Simulation summary

F diffusion along the Rh(111)/N-terminated TiN(111) coincidence interface, 16:13 surface unit cells, twist angle 13.9°, in-plane strain in TiN of -0.4% and -0.4% | DFT (PBEsol) (remark: the same calculation in r2SCAN missed its lab check; an idealized interface) | migration barrier of the pair of substitutional F and a vacancy on Rh sites (along [-101]): 1.96 eV | migration barrier of the pair of substitutional F and a vacancy on Rh sites (along [1-21]): 1.96 eV